Simulation summary

compound	symmetry	method	remark	harmonic average of the effective mass of holes over crystal directions [mₑ]
InScO3	R32	vdW-DF	-	1.469
BiLu₂AsO₈	C2	r2SCAN meta-GGA	doubtful	1.864